Computed values

compound; space group; case; theory; remark; result
hexagonal C1 W1; #187; Ga dissolved, rich limits set by the pure elements or spontaneous vacancies, ignoring other compounds; RPBE on r²SCAN geometries; the same calculation in r2SCAN missed its lab check; "activation energy for W-vacancy-mediated diffusion at equilibrium under W-rich conditions, referenced to the most stable site 8.59 eV; Q (V_C mechanism, equilibrium, W-rich, from the most stable site) 5.58 eV; Q (V_W mechanism, equilibrium, C-rich, from the most stable site) 8.18 eV; activation energy for C-vacancy-mediated diffusion at equilibrium under C-rich conditions, referenced to the most stable site 6.80 eV"
tetragonal Si2 W1; #139; Zr dissolved, rich limits set by the pure elements or spontaneous vacancies, ignoring other compounds; RPBE on r²SCAN geometries; "the same calculation in r2SCAN missed its lab check; may not be converged with the cell's size; this route is in doubt"; "activation energy for W-vacancy-mediated diffusion at equilibrium under W-rich conditions, referenced to the most stable site 9.21 eV; Q (V_W mechanism, equilibrium, Si-rich, from the most stable site) 8.30 eV"
W2C; P-31m; dissolved Ir, rich limits set by the pure elements or spontaneous vacancies, ignoring other compounds; PBEsol on r²SCAN geometries; the same calculation in r2SCAN missed its lab check; "activation energy for W-vacancy-mediated diffusion at equilibrium under W-rich conditions, referenced to the most stable site 4.35 eV; Q (V_W mechanism, equilibrium, C-rich, from the most stable site) 4.25 eV"